First-principles data

Within OFR2, TiMoS3Te in P3m1 is found to have a density of states within about 0.4 eV of the Fermi level of 0.402 states/eV per atom.

Within PBEsol+DMFT, Bi substituting for Se in Sr2Mn2OSe2F2 in I4/mmm (1 in 8) is found to have a largest lasting moment of a d shell in the paramagnet of 4.782 μB and a largest instantaneous moment of a d shell of 4.805 μB.